SrHfO3 perovskite, epitaxial (001) film, in-plane biaxial strain of 0%, orthorhombic Pnma, pseudocubic cell with a ≤ b
functional: DFT-LDA
remark: the same calculation in r2SCAN+rVV10 missed its lab check; r2SCAN+rVV10 missed a lab check of how strain shifts anatase's soft mode
frequency of the a-polarised soft phonon: 190 cm-1
soft phonon frequency for polarization along b: 129 cm-1
soft phonon frequency for polarization along c: 190 cm-1
soft-mode fraction of the ionic dielectric constant along a: 0.19
relative contribution of the soft mode to the lattice dielectric constant along b: 0.24
relative weight of the soft mode in the phonon part of the permittivity (E ∥ c): 0.19

TiO2 in its anatase form, C2/c phase under +3% (112) epitaxial strain, crystallographic axes of ideal anatase chosen so that a ≤ b
functional: DFT (PBEsol)
remark: the same calculation in r2SCAN+rVV10 missed its lab check; r2SCAN+rVV10 missed a lab check of how strain shifts anatase's soft mode
frequency of the a-polarised soft phonon: 204 cm-1
soft phonon frequency for polarization along b: 204 cm-1
soft phonon frequency for polarization along c: 309 cm-1
soft-mode fraction of the ionic dielectric constant along a: 0.50
relative contribution of the soft mode to the lattice dielectric constant along b: 0.50
relative weight of the soft mode in the phonon part of the permittivity (E ∥ c): 0.93